{"compound": "hexagonal Mn₂N", "space_group": "P6₃/mmc", "system": "+2.4% (0001) biaxial strain", "method": "r²SCAN", "remark": "without LO-TO splitting", "highest zone-center phonon [cm-1]": 553}
{"compound": "orthorhombic ZnLaGe", "space_group": "Imma", "method": "rev-vdW-DF2", "density of states within about 0.2 eV of the Fermi level [states/eV per atom]": 0.662}
{"compound": "orthorhombic AuPd₂W₃Hf₆", "space_group": "Cmmm", "method": "HISS", "calculated band gap [eV]": 0.00}
{"compound": "orthorhombic MoVN₂", "space_group": "Pnnm", "method": "HSE", "calculated band gap [eV]": 0.00}
{"compound": "orthorhombic ordered MoSi₀.₅Ge₀.₅", "space_group": "Pmmm", "method": "PET-OMAD-S (machine-learned potential)", "lowest optical phonon at the zone centre (negative if imaginary) [cm⁻¹]": -152.5}
{"compound": "tetragonal Ga₃AgAs₂Te₂", "space_group": "P4̄m2", "system": "fixed AgAl₃As₂Te₂ cell", "method": "LDA", "calculated band gap [eV]": 0.00}
{"compound": "tetragonal CuZnBa₂", "space_group": "P4/mmm", "system": "fixed Ba₂AuCu cell", "method": "r²SCAN", "resistivity at 300 K [μΩ cm]": 59.7}
{"compound": "trigonal Fe₇Pd₂", "space_group": "P3̄1m", "method": "HSEsol", "magnetic moment [μB/atom]": 2.46}
{"compound": "delta-Sb₂Te", "system": "-1.6% axial strain in the [11̄00] direction", "method": "TM", "density of states within about 0.2 eV of the Fermi level [states/eV per atom]": 0.082}
{"compound": "monoclinic CoC₂N₂SeS", "space_group": "Cm", "method": "rVV10", "calculated band gap [eV]": 0.00}
{"compound": "tetragonal Sn₂PdLaSi", "space_group": "I4mm", "method": "r²SCAN", "volume [Å³/atom]": 23.0}
{"compound": "orthorhombic InSc₂YN₄", "space_group": "Pmmm", "system": "+0.75% (010) biaxial strain", "method": "r²SCAN", "energy relative to the unstrained cell [meV/atom]": 1.449, "mean in-plane stress, positive in tension [GPa]": 2.792}